Calculated properties

At the PBEsol level, tetragonal barium lanthanum yttrium oxide (Ba8LaYO10) (space group P4, tetragonal) shows an enthalpy of formation of -2.74 eV per atom.
According to PBEsol, a neutral missing Au atom (4-fold site) in tetragonal intermetallic La2Au3ZnGa4 (space group P-4m2, tetragonal) (30-atom supercell) has a density of electronic states g(E) within roughly 0.4 eV on either side of the Fermi level of 0.507 states/eV per atom.
According to PBEsol, a (001)-oriented film of intermetallic BaY3Ru (film thickness ~13 Å, plane indexed on the ordered lattice) has an E_vac − E_F of 2.78 eV.
At the optPBE-vdW level, the (101) surface of tetragonal intermetallic Zr4CoPd (space group P4/mcc, tetragonal) (8.3 Å thick film) shows a calculated bandgap energy of 0.00 eV.